Computed values

Crystal  Space group  Functional  Largest atom-resolved magnetic moment [Bohr magnetons]  Magnetisation μ_0M [T]  Energy advantage of parallel spin alignment over the best alternative arrangement [meV per magnetic atom]
Cs2MnCl6  No. 225  r2SCAN+rVV10  2.91  0.00  -2